With r²SCAN, we obtain for Pd2InAl (P4/mmm) a G-modulus of 47 GPa and an elastic modulus of 128 GPa.

Calculations on Ba2TiOF6 (Cc) with r²SCAN+U+rVV10 yield a G-modulus of 32 GPa and an elastic modulus of 83 GPa.